{"compound": "GeO", "space_group": "Cmc2₁", "method": "rev-vdW-DF2", "hole effective mass m_h* harmonically averaged over directions [mₑ]": 1.162}
{"compound": "MgZn4Se5", "space_group": "R3m", "method": "PBE+D3", "hole effective mass m_h* harmonically averaged over directions [mₑ]": 0.295}
{"compound": "ScGa₃O₆", "space_group": "R3̄", "system": "in the ScIn₃O₆ lattice", "method": "DFT-LDA", "remark": "doubtful", "hole effective mass m_h* harmonically averaged over directions [mₑ]": 1.009}
{"compound": "HInO2", "space_group": "Pmn21", "method": "DFT (PBE)", "remark": "doubtful", "hole effective mass m_h* harmonically averaged over directions [mₑ]": 1.818}
{"compound": "LaYAl₂O₆", "space_group": "I4̄2m", "system": "-3% biaxial strain parallel to (001)", "method": "optB86b-vdW", "remark": "doubtful", "hole effective mass m_h* harmonically averaged over directions [mₑ]": 0.969}
{"compound": "BaSrHf2O6", "space_group": "P4/mmm", "method": "DFT (PBE)", "remark": "doubtful", "hole effective mass m_h* harmonically averaged over directions [mₑ]": 1.139}
{"compound": "Ca₂TiSnO₆", "space_group": "P4mm", "method": "WC", "remark": "doubtful", "hole effective mass m_h* harmonically averaged over directions [mₑ]": 1.572}
{"compound": "ordered In₀.₇₅Ga₀.₂₅Se₀.₇₅S₀.₂₅", "space_group": "P3m1", "system": "+3% biaxial strain in (0001), no Poisson relaxation", "method": "r2SCAN+rVV10", "hole effective mass m_h* harmonically averaged over directions [mₑ]": 0.192, "E(ε) − E(0) [meV per atom]": 15.13, "average in-plane stress (tensile positive) [GPa]": 2.764}
{"compound": "TaNbN2", "space_group": "C2", "method": "WC", "remark": "doubtful", "hole effective mass m_h* harmonically averaged over directions [mₑ]": 0.218}
{"compound": "Pb₂TiSnO₆", "space_group": "P4/mmm", "method": "r2SCAN meta-GGA", "hole effective mass m_h* harmonically averaged over directions [mₑ]": 0.542}
{"compound": "Sr₄Ti₃O₁₀", "space_group": "I4/mmm", "method": "DFT (PBEsol)", "hole effective mass m_h* harmonically averaged over directions [mₑ]": 1.425}
{"compound": "PbZrO₃", "space_group": "Amm2", "system": "+2% biaxial strain parallel to (001)", "method": "DFT (PBE)", "remark": "doubtful", "hole effective mass m_h* harmonically averaged over directions [mₑ]": 0.654}
{"compound": "rh-In₂O₃", "method": "DFT (PBE)", "remark": "doubtful", "hole effective mass m_h* harmonically averaged over directions [mₑ]": 3.342}
{"compound": "ordered Ge₂.₅Si₀.₅N₄", "space_group": "Pm", "system": "under uniaxial strain of +1% in the [010] direction, other dimensions fixed", "method": "DFT-LDA", "hole effective mass m_h* harmonically averaged over directions [mₑ]": 1.549}
{"compound": "rhombohedral BiAlO₃", "space_group": "R3c", "system": "uniaxial [0001] strain of +1.2%", "method": "DFT (PBEsol)", "remark": "doubtful", "hole effective mass m_h* harmonically averaged over directions [mₑ]": 1.850}
{"compound": "α-SnSe", "space_group": "Pnma", "system": "+2.4% biaxial strain in the (100) plane", "method": "LDA (VWN)", "hole effective mass m_h* harmonically averaged over directions [mₑ]": 0.315, "experimental value": "unstrained SnSe (orthorhombic, distorted NaCl, Pnma): hole mass = 0.15 m_e"}
{"compound": "MgSnTa2O8", "space_group": "Amm2", "system": "-1% biaxial strain in the (010) plane", "method": "DFT (PBE)", "hole effective mass m_h* harmonically averaged over directions [mₑ]": 1.527, "E(ε) − E(0) [meV per atom]": 1.497, "average in-plane stress (tensile positive) [GPa]": -1.544}
{"compound": "ordered Cd₀.₅Zn₀.₅Te", "space_group": "P3m1", "method": "WC", "hole effective mass m_h* harmonically averaged over directions [mₑ]": 0.146}
{"compound": "ordered Sn₀.₂₅Ge₀.₇₅Se₂", "space_group": "P4̄", "method": "WC", "hole effective mass m_h* harmonically averaged over directions [mₑ]": 0.374}
{"compound": "gamma-Si₃N₄", "space_group": "Fd3̄m", "system": "+0.75% biaxial strain parallel to (001)", "method": "DFT (PBEsol)", "remark": "doubtful", "hole effective mass m_h* harmonically averaged over directions [mₑ]": 0.762}
{"compound": "ordered Y₃Sc₀.₅Ga₀.₅N₄", "space_group": "P2/m", "system": "+2.4% biaxial strain in (001), no Poisson relaxation", "method": "DFT (PBEsol)", "remark": "doubtful: the gap is so narrow that the bands may be inverted", "hole effective mass m_h* harmonically averaged over directions [mₑ]": 0.374}
{"compound": "CdSiO₃", "space_group": "R32", "system": "in the ZnSiO₃ lattice", "method": "DFT (PBE)", "hole effective mass m_h* harmonically averaged over directions [mₑ]": 1.173}
{"compound": "double perovskite Cs2AgInF6", "space_group": "Fm-3m", "method": "DFT (PBE)", "remark": "doubtful", "hole effective mass m_h* harmonically averaged over directions [mₑ]": 1.952}
{"compound": "RbK₅Cl₆", "space_group": "C2/m", "system": "+0.75% biaxial strain parallel to (100)", "method": "PBE+D3", "hole effective mass m_h* harmonically averaged over directions [mₑ]": 1.805, "E(ε) − E(0) [meV per atom]": 0.284, "average in-plane stress (tensile positive) [GPa]": 0.180}
{"compound": "Rb2PbO2", "space_group": "P212121", "method": "DFT (PBEsol)", "hole effective mass m_h* harmonically averaged over directions [mₑ]": 2.890, "G_VRH [GPa]": 12.36, "VRH Young's modulus [GPa]": 30.61, "Poisson's ratio (Voigt–Reuss–Hill average)": 0.238, "speed of sound (longitudinal, polycrystalline) [km/s]": 2.546}
{"compound": "ordered Hf₀.₅Zr₀.₅Se₂", "space_group": "P2₁/m", "system": "uniaxial [100] strain of -3%", "method": "DFT (PBEsol)", "hole effective mass m_h* harmonically averaged over directions [mₑ]": 0.270}
{"compound": "TiSiO₄", "space_group": "P4̄2₁m", "method": "r2SCAN meta-GGA", "hole effective mass m_h* harmonically averaged over directions [mₑ]": 1.898}
{"compound": "ordered Cd₀.₅Mg₀.₅S₀.₇₅Te₀.₂₅", "space_group": "P3m1", "method": "r2SCAN meta-GGA", "hole effective mass m_h* harmonically averaged over directions [mₑ]": 0.367}
{"compound": "ordered In₀.₅GaAl₀.₅S₃", "space_group": "R3", "method": "DFT (PBE)", "hole effective mass m_h* harmonically averaged over directions [mₑ]": 0.636}
{"compound": "ordered Sc₀.₂₅In₀.₅Al₀.₂₅N", "space_group": "P4mm", "system": "uniaxial [110] strain of +0.8%", "method": "DFT (PBE)", "hole effective mass m_h* harmonically averaged over directions [mₑ]": 0.680, "E(ε) − E(0) [meV per atom]": 0.452, "uniaxial stress (+ tensile, − compressive) [GPa]": 1.619}
{"compound": "GeSb2Se2Te2", "system": "sheet, -2% uniaxial strain in its plane, at right angles to a shortest lattice vector", "method": "r2SCAN meta-GGA", "hole effective mass m_h* harmonically averaged over directions [mₑ]": 0.439}
{"compound": "BiYO₃", "space_group": "Pmm2", "method": "PBE+D3(BJ)", "hole effective mass m_h* harmonically averaged over directions [mₑ]": 1.184}